Computed values

Ru(0001) slab, initially bare, with O surface coverage of 23.8 atoms per square nanometre, 0.76 nm² surface cell | r2SCAN+rVV10 (remark: a rebuilt layer, which a real surface needn't reach; from a provisional projection; r2SCAN+rVV10's magnetism here may be an artefact) | ⟨ICOHP⟩ of intact Ru–Ru back bonds prior to surface modification (lifted surface Ru bearing 5 added O): -1.50 eV | ICOHP_avg of the unbroken back bonds to Ru following modification (raised surface Ru bearing 5 added O): -0.49 eV